wurtzite GaP by r2SCAN meta-GGA (remark: signs depend on the cell's orientation) → electrooptic constant r33 -1.89 pm/V, electrooptic constant r13 0.62 pm/V, electrooptic constant r51 0.57 pm/V
MgScON [P4/mmm, tetragonal] by r2SCAN meta-GGA → Fröhlich coupling constant α for electrons 1.02, electron polaron binding energy 89 meV, electron polaron effective mass 0.38 m₀, α_h 1.14, hole polaron binding energy 99 meV, hole polaron effective mass 0.51 m₀